* wurtzite AlN [P63mc], Si on Al's site next to Ti on Al's site, charge +1, spin 1/2, about C1 symmetry, nucleus: Al with 4 N at 1.88 to 1.89 Å, 3.14 Å from the atom with the most spin: PBEsol on HSE06 geometries quadrupole coupling eQVzz/h of ²⁷Al -1.83 MHz, net spin on the atom (in its Voronoi cell) 0.003 electrons
* α-Al2O3 [R-3c], interstitial Ta, charge -1, spin 1, about C1 symmetry, nucleus: Al with 3 O at 1.78 to 1.90 Å, 2.61 Å from the atom with the most spin: PBEsol on HSE06 geometries (remark: this charge is never the stable one; the ground state is unsure) quadrupole coupling eQVzz/h of ²⁷Al -11.5 MHz, net spin on the atom (in its Voronoi cell) 0.099 electrons